Computed values

single MoS2 sheet on a polar monolayer Al2Se3 substrate of the α-In2Se3 structure type, commensurate 2×2/√3×√3 heterobilayer, twist angle 30°, strain applied to the polar layer, whose dipole points at MoS2 on its 4-fold coordinated face | r2SCAN+rVV10 (remark: not checked against measurements) | layer-layer binding energy 15.22 meV Å⁻² | spacing of the atomic planes bounding the van der Waals gap 3.480 Å | electric potential of the vacuum above relative to the vacuum below 1.887 V | areal density of electrons transferred from the polar layer to MoS2 3.22 ×10¹² cm⁻²
dissociation of adsorbed SiH2CH3 into SiHCH3* and H* on Si-terminated C54 TiSi2(111) | r2SCAN+rVV10//rev-vdW-DF2 (remark: the same calculation in rev-vdW-DF2 missed its lab check) | Ea from the adsorbed reactant 0.31 eV
O interstitial in an amorphous Ta2O5 stack between TiN(001) electrodes with 5.2 nm⁻² excess O, at interface 2, 1.8 Å away from the last atomic plane of the electrode, 8.6×10¹³ cm⁻² | HSE06 (remark: one site in one model; includes another atom's leaving its site; only its sign was checked against measurements) | shift in electron barrier height (positive if the EWF increases) -0.19 eV
gas-phase dissociative ionization e⁻ + Hf(CF3)(OMe)3 → Hf(OMe)3⁺ + CF3 + 2 e⁻ | B2GP-PLYP-D3(BJ)//ωB97X-D3(BJ) (remark: not checked against measurements) | thermodynamic threshold energy at 0 K 9.41 eV
SiH(NMe2)3 adsorbed on dried amorphous SiO2, with strained, exposed Si and 1.4 free OH per nm², coverage 0.69 per nm², reacted: split into SiC4H13N2 (on O) and C2H6N (on Si), 1 Si-N bond opened | r2SCAN+rVV10 (remark: this method missed its lab check; one small patch, and a learned potential made the glass; the surface is metastable, as it has a lower form; other products may be lower) | reaction energy for chemisorption from the gas, with reaction at the surface (negative = exothermic) -3.77 eV
Na–Bi pair (neutral atoms, isolated), lowest-energy spin-unrestricted solution found | scalar-relativistic r2SCAN | number of unpaired electrons (nα − nβ) at r = 1.4 Å 0.00 | number of unpaired electrons (nα − nβ) at r = 1.5 Å 0.00 | number of unpaired electrons (nα − nβ) at r = 1.6 Å 2 | number of unpaired electrons (nα − nβ) at r = 1.8 Å 2 | number of unpaired electrons (nα − nβ) at r = 2 Å 2 | number of unpaired electrons (nα − nβ) at r = 2.2 Å 2
Al(CH3)Cl2 on Al-terminated Al3Ta(110) | RPBE//rev-vdW-DF2 (remark: the same calculation in rev-vdW-DF2 missed its lab check on binding energies) | harmonic Gibbs free energy of adsorption at 10 Pa and 200 °C 0.16 eV | harmonic Gibbs free energy of adsorption at 10 Pa and 300 °C 0.42 eV | harmonic Gibbs free energy of adsorption at 10 Pa and 400 °C 0.68 eV
cubic In2O3, point defect O_i, charge +1, spin 1/2, about C1 symmetry, nucleus: In with 6 O at 2.08 to 2.21 Å, 3.15 Å from the atom with the most spin | HSE06 | quadrupolar coupling constant CQ of ¹¹⁵In 165 MHz | electric field gradient asymmetry parameter 0.28 | site spin magnetisation (Voronoi-cell integration) -0.001 electrons | s-orbital spin population in the atom's PAW sphere -0.001 electrons | p-orbital spin population in the atom's PAW sphere -0.002 electrons